Simulation summary

Within HSE06 hybrid DFT, the (001) surface of AgSn4Sb5 [I4/mmm] (15.0 Å film) is found to have a calculated E_g of 0.00 eV.
tetragonal Cu₄As [I4/m, no. 87] was studied in HSE06 hybrid DFT, where its calculated E_g equals 0.00 eV.
Within HSE06 hybrid DFT, rhombohedral Ti₂ZrMoC₄ [R3m, no. 160] is found to have a calculated E_g of 0.00 eV.
Within HISS, Zr2TiPd5 [I4/mmm] is found to have a calculated E_g of 0.00 eV.